Formula & Space group & Theory & Electronic permittivity by r2SCAN \\
\hline
Sr3LaNb3O12 & R3 & r2SCAN meta-GGA & 4.54 \\
AlCdCuTe$_{3}$ & Cm, No. 8 & r2SCAN meta-GGA & 8.44 \\
ordered CdSe$_{0.5}$S$_{0.5}$ & I$\bar{4}$2d, No. 122 & r2SCAN meta-GGA & 5.99 \\
Bi$_{4}$O$_{4}$Se$_{3}$ & Amm2, No. 38 & r2SCAN meta-GGA & 11.25 \\
ZnBi$_{2}$Cs$_{2}$S$_{5}$ & Pnma, No. 62 & r2SCAN meta-GGA & 6.17 \\
AlSiCN & Pmn2$_{1}$, No. 31 & r2SCAN meta-GGA & 5.37 \\
MgCu$_{2}$GeTe$_{4}$ & I$\bar{4}$2m, No. 121 & r2SCAN meta-GGA & 12.50 \\
SrCd2O3 & Immm & r2SCAN meta-GGA & 4.84 \\
Ga$_{2}$SiTe & I$\bar{4}$2d, No. 122 & r2SCAN meta-GGA & 12.21 \\
CoSb2-type IrN$_{2}$ & - & r2SCAN meta-GGA & 16.40 \\
GaZn$_{2}$AgSe$_{4}$ & I$\bar{4}$2m, No. 121 & r2SCAN meta-GGA & 7.07 \\
Bi2MoO6 & Pca21 & r2SCAN meta-GGA & 6.02 \\